Calculated properties

TiSi (Pnma), Ag migration by the vacancy mechanism, on Ti's site, paired with a vacancy of Ti, axes b < c < a; PBEsol on r²SCAN geometries (remark: not checked against measurements); solute-vacancy binding energy (positive if they attract) 0.34 eV
ZrN (Fm-3m), Ga migration by the vacancy mechanism, on N's site, paired with a vacancy of N; PBEsol on r²SCAN geometries (remark: not checked against measurements); solute-vacancy binding energy (positive if they attract) 0.18 eV
CuAl2 (I4/mcm), K migration by the vacancy mechanism, on Al's site, paired with a vacancy of Al; RPBE on r²SCAN geometries (remark: not checked against measurements); solute-vacancy binding energy (positive if they attract) 1.40 eV
cubic Au (Fm-3m, #225), vacancy-mediated migration of titanium, substitutional on the Au site, paired with V_Au; DFT-r2SCAN (remark: not checked against measurements); solute-vacancy binding energy (positive if they attract) 0.04 eV
cubic AlOs (Pm-3m, #221), vacancy-mediated migration of zinc, substitutional on the Al site, paired with V_Al; DFT-r2SCAN (remark: not checked against measurements; in the lowest pair an atom of Os has filled the Al vacancy and left its own site empty); solute-vacancy binding energy (positive if they attract) 0.27 eV
cubic AlSc (Pm-3m, #221), vacancy-mediated migration of molybdenum, starting from Mo_Sc + V_Sc, lowest-energy pair with Mo moved to the Al site; DFT-r2SCAN (remark: not checked against measurements; the host rearranges differently round the pair and the lone vacancy); solute-vacancy binding energy (positive if they attract) 0.65 eV
tetragonal Ti2CN (I41/amd, #141), vacancy-mediated migration of indium, ordered compound, not a random alloy, X_Ti–V_Ti pair (X = migrating atom); optB86b-vdW on r²SCAN geometries (remark: not checked against measurements); solute-vacancy binding energy (positive if they attract) 0.14 eV
hexagonal MoC (P-6m2, #187), vacancy-mediated migration of yttrium, substitutional on the Mo site, paired with V_Mo; RPBE on r²SCAN geometries (remark: not checked against measurements); solute-vacancy binding energy (positive if they attract) 1.27 eV
orthorhombic Ni2Si (Pnma, #62), vacancy-mediated migration of potassium, Ni-site species + V_Ni pair, cell setting with b < a < c; RPBE on r²SCAN geometries (remark: not checked against measurements; the host rearranges differently round the pair and the lone vacancy; in the lowest pair an atom of Si has filled the Ni vacancy and left its own site empty); solute-vacancy binding energy (positive if they attract) 0.74 eV
NbB2 (P6/mmm), Na migration by the vacancy mechanism, on Nb's site, paired with a vacancy of Nb; optB86b-vdW on r²SCAN geometries (remark: not checked against measurements); solute-vacancy binding energy (positive if they attract) 0.01 eV
IrAl (Pm-3m), Li migration by the vacancy mechanism, on Al's site, paired with a vacancy of Al; PBEsol on r²SCAN geometries (remark: not checked against measurements; may not be converged with the cell's size); solute-vacancy binding energy (positive if they attract) -0.30 eV
Ti2AlN (P63/mmc), Y migration by the vacancy mechanism, on Al's site, paired with a vacancy of Al; RPBE on r²SCAN geometries (remark: not checked against measurements); solute-vacancy binding energy (positive if they attract) 0.37 eV
cubic AlRh (Pm-3m, #221), vacancy-mediated migration of palladium, substitutional on the Rh site, paired with V_Rh; RPBE on r²SCAN geometries (remark: not checked against measurements); solute-vacancy binding energy (positive if they attract) 0.14 eV
cubic TaC (Fm-3m, #225), vacancy-mediated migration of scandium, substitutional on the Ta site, paired with V_Ta; optB86b-vdW on r²SCAN geometries (remark: not checked against measurements); solute-vacancy binding energy (positive if they attract) -0.10 eV
NiSi2 (Fm-3m), Li migration by the vacancy mechanism, on Si's site, paired with a vacancy of Si; optB86b-vdW on r²SCAN geometries (remark: not checked against measurements; may not be converged with the cell's size); solute-vacancy binding energy (positive if they attract) -0.27 eV
NbN (P-6m2), Ag migration by the vacancy mechanism, on Nb's site, paired with a vacancy of Nb; optB86b-vdW on r²SCAN geometries (remark: not checked against measurements); solute-vacancy binding energy (positive if they attract) 0.42 eV
AuAl2 (Fm-3m), Ag migration by the vacancy mechanism, on Al's site, paired with a vacancy of Al; DFT-r2SCAN (remark: not checked against measurements); solute-vacancy binding energy (positive if they attract) 0.09 eV
tetragonal Al3Nb (I4/mmm, #139), vacancy-mediated migration of sodium, substitutional on the Al site, paired with V_Al; RPBE on r²SCAN geometries (remark: not checked against measurements); solute-vacancy binding energy (positive if they attract) -0.09 eV
hexagonal MoP (P-6m2, #187), vacancy-mediated migration of tin, substitutional on the Mo site, paired with V_Mo; DFT-r2SCAN (remark: not checked against measurements; a structure wasn't relaxed in its final electronic state); solute-vacancy binding energy (positive if they attract) 0.51 eV
V2AlC (P63/mmc), Sc migration by the vacancy mechanism, on Al's site, paired with a vacancy of Al; DFT-r2SCAN (remark: not checked against measurements); solute-vacancy binding energy (positive if they attract) 0.00 eV
cubic HfC (Fm-3m, #225), vacancy-mediated migration of molybdenum, substitutional on the Hf site, paired with V_Hf; PBEsol on r²SCAN geometries (remark: not checked against measurements); solute-vacancy binding energy (positive if they attract) 0.74 eV
tetragonal Al3Ru2 (I4/mmm, #139), vacancy-mediated migration of tungsten, substitutional on the Ru site, paired with V_Ru; PBEsol on r²SCAN geometries (remark: not checked against measurements); solute-vacancy binding energy (positive if they attract) 0.24 eV
orthorhombic IrSi (Pnma, #62), vacancy-mediated migration of silver, Ir-site species + V_Ir pair, cell setting with b < a < c; DFT-r2SCAN (remark: not checked against measurements); solute-vacancy binding energy (positive if they attract) 0.06 eV
trigonal W2C (P-31m, #162), vacancy-mediated migration of lanthanum, substitutional on the W site, paired with V_W; optB86b-vdW on r²SCAN geometries (remark: not checked against measurements); solute-vacancy binding energy (positive if they attract) 2.32 eV
hexagonal TaB2 (P6/mmm, #191), vacancy-mediated migration of chromium, substitutional on the Ta site, paired with V_Ta; optB86b-vdW on r²SCAN geometries (remark: not checked against measurements); solute-vacancy binding energy (positive if they attract) -0.02 eV
cubic CoSi2 (Fm-3m, #225), vacancy-mediated migration of iridium, substitutional on the Co site, paired with V_Co; RPBE on r²SCAN geometries (remark: not checked against measurements); solute-vacancy binding energy (positive if they attract) 0.01 eV
cubic Ni3Si (Pm-3m, #221), vacancy-mediated migration of beryllium, substitutional on the Ni site, paired with V_Ni; optB86b-vdW on r²SCAN geometries (remark: not checked against measurements); solute-vacancy binding energy (positive if they attract) 0.03 eV
VN (P-6m2), K migration by the vacancy mechanism, on V's site, paired with a vacancy of V; PBEsol on r²SCAN geometries (remark: not checked against measurements; a structure wasn't relaxed in its final electronic state); solute-vacancy binding energy (positive if they attract) 1.17 eV
cubic TiC (Fm-3m, #225), vacancy-mediated migration of iron, substitutional on the Ti site, paired with V_Ti; optB86b-vdW on r²SCAN geometries (remark: not checked against measurements); solute-vacancy binding energy (positive if they attract) 0.75 eV
cubic Al2Pt (Fm-3m, #225), vacancy-mediated migration of silver, substitutional on the Al site, paired with V_Al; RPBE on r²SCAN geometries (remark: not checked against measurements); solute-vacancy binding energy (positive if they attract) 0.06 eV
orthorhombic MoN (Pnma, #62), vacancy-mediated migration of chromium, replacing molybdenum, paired with a molybdenum vacancy, with b < c < a; DFT-r2SCAN (remark: not checked against measurements; the perfect host can distort, which makes this less sure); solute-vacancy binding energy (positive if they attract) 0.21 eV
hexagonal TaN (P-6m2, #187), vacancy-mediated migration of zinc, substitutional on the N site, paired with V_N; RPBE on r²SCAN geometries (remark: not checked against measurements; may not be converged with the cell's size); solute-vacancy binding energy (positive if they attract) 0.82 eV